Computed values

rutile TiO2 with 1 Ti replaced by Zr in a supercell of 8 formula units, stress-free, space group C2/m, the ideal rutile cell's axes a ≤ b, single domain at 0 K and fixed strain by DFT-PBEsol (remark: the same calculation in r2SCAN+rVV10 missed its lab check; undoped rutile TiO2 comes out much too soft) -> smallest principal static dielectric constant εs,min 152, second-largest eigenvalue of the total (electronic + ionic) dielectric tensor 233, maximum principal static relative permittivity 330
pair of neutral Ne and Cr atoms in vacuum, lab energies for Ne on stationary Cr, classical scattering off the repulsive wall of the lowest electronic state found by scalar-relativistic r²SCAN (remark: not checked against measurements) -> nuclear stopping cross section per target atom at a projectile energy of 139 eV 145 eV Å², nuclear stopping cross section per target atom at a projectile energy of 416 eV 230 eV Å², nuclear stopping cross section per target atom at a projectile energy of 1388 eV 366 eV Å², nuclear stopping cross section per target atom at a projectile energy of 4164 eV 486 eV Å²
hydroxylated monoclinic ZrO2(-111) facet bearing 4.5 bridging OH groups per square nanometer, reaction O-H* + Hf(NMe2)4 → O-Hf(NMe2)3* + HNMe2 (Hf(NMe2)4 = tetrakis(dimethylamido)hafnium) at a full inhibitor layer of ethanol (bound by EtOH + OH* → C2H5O* + H2O; 4.5 per nm²), less one molecule per cell,, 1.33 nm² surface unit cell, gas-phase pressure of 10 Pa by transition-state theory on HSE06-D3(BJ)//r²SCAN+rVV10 (remark: not checked against measurements; with estimated vibrations) -> log₁₀ of the net reaction rate per surface site (s⁻¹) at 150 °C, side reactions ignored 4.1, log₁₀ of the net reaction rate per surface site (s⁻¹) at 250 °C, side reactions ignored 4.1, log₁₀ of the net reaction rate per surface site (s⁻¹) at 350 °C, side reactions ignored 3.7
β-Si3N4(0001) (6.0 NH2/nm², 6.0 NH/nm²), Si atom (in C4H12NSi; bonded to N and 2 C, and to N of the surface) of the adsorbed product of the step N-H* + SiMe2(NMe2)2 → N-SiMe2(NMe2)* + HNMe2, surface coverage 0.67 nm⁻² by PBEsol ΔSCF on r²SCAN+rVV10 geometries (remark: not checked against measurements; the product may have lower forms) -> Si 2p3/2 binding energy shift with respect to Si bound to 2 N and 2 C in gas-phase bis(dimethylamino)dimethylsilane -1.12 eV
HfZrO4 in Pc, Mg on Hf's site, polar orthorhombic phase, Hf and Zr in alternate (001) planes, charge -1, spin 1/2, about C1 symmetry, nucleus: Mg with 6 O at 2.10 to 2.21 Å, part of the defect, 2.11 Å from the atom with the most spin by r²SCAN on HSE06 geometries (remark: the isotropic part lacks core polarization) -> isotropic HFCC of magnesium-25 2.62 MHz, magnesium-25 anisotropic HFCC b defined by A∥ = a_iso + 2b -0.19 MHz
a-In-Ga-O (cation ratio In:Ga = 3:1), O atom (bonded to 3 In at 2.10 to 2.27 Å), defect-free quenched configuration #1 by r²SCAN with semicore states (remark: such values missed their lab check; a learned potential made the glass) -> ¹⁷O quadrupole coupling constant (C_Q) 4.92 MHz
W-site Ta paired with a neighbouring S vacancy in free-standing ML 2H-WS2 by DFT-HSE06 (remark: not checked against measurements) -> E_bind (positive means attraction) for neutral defects 0.09 eV
hydroxyl-terminated beta-Ga2O3 (010) surface carrying 5.8 OH/nm² at terminal sites and 5.8 OH/nm² at bridging sites, surface O atom (bonded to 2 Ga, and to Ga of the adsorbate; 1.7 Å below the adsorbate-free surface's top heavy atom) beside the adsorbed product of the step O-H* + GaMe3 → O-GaMe2* + CH4, surface coverage 0.73 nm⁻² by PBEsol ΔSCF on r²SCAN+rVV10 geometries (remark: its lab check passed, but had no case like this; the product may have lower forms) -> EB(O 1s) (adsorbate-free surface E_vac = 0, calibrated to one experimental line) 536.00 eV, XPS chemical shift of O 1s from the substrate component 0.23 eV
a-In–Ga–Zn–O with cation ratio In:Ga:Zn = 2:2:1, In atom (bonded to 6 O; 3.63 Å from the defect) at interstitial H (charge -1; as a hydroxyl; nearest metals Ga at 2.7 Å, In at 2.7 Å, In at 2.8 Å, In at 2.9 Å and In at 3.1 Å) by HSE06 on r²SCAN geometries (remark: such values missed their lab check, which had only other elements; a learned potential made the glass; metals trap two of the electrons, and in HSE06 such forms are almost never as stable as charge +1) -> QCC C_Q for In-115 -169 MHz
amorphous Ta2O5 with 4.7 OH per 100 Å² of surface, reaction Hf(OtBu)4 → Hf(OtBu)3* + OtBu* (Hf(OtBu)4 = tetrakis(tert-butoxo)hafnium), lateral cell area: 1.27 nm² by optB88-vdW//r²SCAN+rVV10 (remark: r2SCAN+rVV10 missed its lab check on barriers; crowded by its periodic images; one patch of a glass that a learned potential made; the slab has a lower form) -> activation barrier from the adsorbed state 0.70 eV, ETS − E(separated reactants) -1.97 eV
clean W(110), tetrakis(ethylmethylamido)hafnium adsorbed, lateral cell area: 1.13 nm² by r²SCAN+rVV10 (remark: crowded by its periodic images) -> adsorption energy for molecular (undissociated) adsorption, negative if favorable -3.84 eV
gaseous AlMe(NEt2), name: (diethylamido)(methyl)aluminium by binary-encounter-Bethe (BEB) theory on Hartree-Fock orbitals with an ωB97M-V threshold (remark: not checked against measurements) -> maximum total electron-impact ionization cross section 19.2 Å², electron impact energy at maximum σ_ion 70 eV
bare Ru(0001), ordered monolayer of the thiol C12H23F3S (R-SH → RS* + ½ H2, R = 12,12,12-trifluorododecyl), 3.97 molecules per nm², 1 per cell by r²SCAN+rVV10 on rev-vdW-DF2 geometries (remark: not checked against measurements) -> reaction energy per molecule relative to the uncoated surface and gas-phase molecules (negative = favorable) -3.31 eV, work function Φ of the uncoated substrate 5.17 eV
dissociation of adsorbed HCOOH into adsorbed HCOO and H on CO-precovered Rh(111) (9.9 CO per nm²), simulation cell of 1.01 nm² in the surface plane by harmonic transition-state theory on rev-vdW-DF2 (remark: this method missed its lab check on clean surfaces' barriers; the barrier may be too high, as the path starts above the reactants' lowest state; any barrier to entering the layer is left out) -> log10 of the reactive uptake coefficient at 300 °C, excluding site blocking by the layer -3.8
monoclinic hafnium dioxide, Ir on the Hf site (Ir_Hf) by DFT-HSE06 -> closest iridium–oxygen distance, charge state 0 1.94 Å, displacement of Ir from the lattice site in charge state 0 0.22 Å, closest iridium–oxygen distance, charge state -1 1.99 Å, displacement of Ir from the lattice site in charge state -1 0.29 Å, closest iridium–oxygen distance, charge state -3 1.99 Å, displacement of Ir from the lattice site in charge state -3 0.93 Å
a regular Hf-O bond near the interface of monoclinic HfO2(001) on amorphous SiO2, 0.3 Å into the monoclinic HfO2 from interface 1, total charge 0, reaction: Hf-O + H2O → Hf-OH + H-O by r²SCAN + harmonic transition-state theory (remark: one path at one site in one model; only H's modes are counted; no tunnelling; not checked against measurements) -> forward-rate isotope ratio, H over D, at T = 125 °C 4.2, forward-rate isotope ratio, H over D, at T = 400 °C 2.5, KIE (kH/kD) of the reverse reaction at 125 °C 3.6, KIE (kH/kD) of the reverse reaction at 400 °C 2.4
dried amorphous SiO2 surface with strained, exposed Si and a free OH density of 1.4 nm⁻², F atom (bonded to Si of the surface) of reacted XeF2 (split into FXe (on O) and F (on Si)), surface coverage 0.69 nm⁻² by r²SCAN ΔSCF on r²SCAN+rVV10 geometries (remark: its lab check passed, but had no case like this; one small patch, and a learned potential made the glass; the surface is metastable, as it has a lower form; other products may be lower) -> EB(F 1s) (adsorbate-free surface E_vac = 0, calibrated to one experimental line) 692.79 eV
hydroxyl-covered anatase TiO2(001) with a terminal OH density of 4.7 × 10¹⁴ cm⁻², N atom (in C11H24HfN3; bonded to 2 C and Hf; N-C 1.45 Å, N-Hf 2.08 Å) of reacted HfCp(NMe2)3 (turned into C11H24HfN3 (with H from the slab, on O)), surface coverage 0.78 nm⁻² by HSE06 ΔSCF on r²SCAN+rVV10 geometries (remark: not checked against measurements; the real surface's full reconstruction is left out; other products may be lower) -> shift in N 1s core-electron binding energy (CEBE) from N coordinated to 2 C and one Hf in an isolated HfCp(NMe2)3 molecule -0.15 eV
the reaction CH3F* → CH3* + F* on Si-terminated NiSi2(111) by r²SCAN+rVV10//rev-vdW-DF2 (remark: not checked against measurements) -> reaction energy with each species adsorbed separately -3.06 eV
Pt5TlP in P4/mmm, DFT-r2SCAN optimised crystal structure by r²SCAN + Boltzmann transport with a constant mean free path (remark: not checked against measurements) -> transverse orbital magnetoresistance Δρ/ρ at Bλ = 100 T nm (averaged over three axes) 1.1 %, transverse orbital magnetoresistance Δρ/ρ at Bλ = 1000 T nm (averaged over three axes) 41 %, relative resistivity change from orbital motion in a longitudinal magnetic field, averaged over three axes at Bℓ = 100 T nm 0.38 %, relative resistivity change from orbital motion in a longitudinal magnetic field, averaged over three axes at Bℓ = 1000 T nm 10 %
gaseous ZnCl(OH), name: chloro(hydroxo)zinc by binary-encounter-Bethe (BEB) theory on Hartree-Fock orbitals with an ωB97M-V threshold (remark: not checked against measurements) -> maximum total electron-impact ionization cross section 7.63 Å², electron impact energy at maximum σ_ion 84 eV
S diffusion along the Σ9 (221)[1-10] symmetric tilt grain boundary in fcc Ag by DFT-r2SCAN (remark: this method missed its lab check; may depend on the cell's width) -> Em^[11-4] (S interstitial/interstitialcy) 0.94 eV
bare, unpassivated (001) surface of the C54 polymorph of TiSi2, O atom (in ClMoO2; bonded to Mo, and to Ti of the surface) of reacted MoO2Cl2 (split into ClMoO2 (on Si and Ti) and Cl (on Ti)), surface coverage 0.64 nm⁻² by r²SCAN+rVV10 (remark: the thin slab distorts; the surface is metastable, as it has a lower form; other products may be lower) -> bonded O–Mo distance 1.85 Å, bond length between adsorbate O and surface Ti 1.90 Å, height above the topmost non-hydrogen atom of the adsorbate-free surface 2.0 Å
thermal ALD of RhSi on Si-terminated MnP-type RhSi(011) (b < a < c) using Rh(CH2CHCH2)(CO)2 followed by Si2H6, doses: 10 Pa for 2 s then 100 Pa for 10 s, with 5 s purges by a mean-field microkinetic model on optB88-vdW//rev-vdW-DF2 (worse than guessing on published processes) (remark: this model missed its lab check; growth from the precursor alone may be false; the model has no sink for the precursor's carbon, so any that stays limits growth; no growth of RhSi, with solid SiC favoured; that may be false, as this functional puts deposition too far uphill) -> net Rh deposition per ALD cycle at 100 °C 0.00 atoms/nm², net Si deposition per ALD cycle at 100 °C 0.00 atoms/nm²